MnPtPdCu [F-43m] was studied in DFT (PBEsol) (remark: not the ground state), where its K0 equals 187 GPa.
Within r2SCAN meta-GGA, Ti6Ga2Se [Fm-3m] is found to have a K0 of 110 GPa.
Within GFN1-xTB (tight binding), NiIr7 [I4/mmm] is found to have a K0 of 186 GPa.
C20H28I2O4 [P2_1/c] was studied in rVV10, where its K0 equals 11 GPa.
Within PET-OMAD-S+D3(BJ) (machine-learned potential), CuHg2AlTe4 [Pmn2_1] is found to have a K0 of 52 GPa.
Pt8Cu [I4/mmm] was studied in GFN1-xTB (tight binding), where its K0 equals 176 GPa.
Cs4Au2PBi [Amm2] was studied in HSE06 hybrid DFT, where its K0 equals 15 GPa.
Within MACE-MPA-0+D3(BJ) (machine-learned potential), PbBi2HfO6 [R3] is found to have a K0 of 81 GPa.
CeRuFe [Imma] was studied in PET-OMat-S (machine-learned potential), where its K0 equals 111 GPa.
MnRh5Ga6 [Immm] was studied in PET-OMat-S (machine-learned potential), where its K0 equals 178 GPa.
Within HSE06 hybrid DFT, TaCoNiAl5 [Pmm2] is found to have a K0 of 147 GPa.
Within DFT (PBEsol), Pd2NiSn [P4/nmm] is found to have a K0 of 182 GPa.
La4PTe2S [P2/m] was studied in HSE06 hybrid DFT, where its K0 equals 68 GPa.
Within DFT (PBEsol), Ni2CuIn4 [R-3m] (lattice fixed to that of Ni2CuSn4) is found to have a K0 of 92 GPa.
Within optB88-vdW, KZnP [P-6m2] is found to have a K0 of 48 GPa.
In3Ga4Sb6As [Cm] was studied in PET-OMat-S (machine-learned potential), where its K0 equals 40 GPa.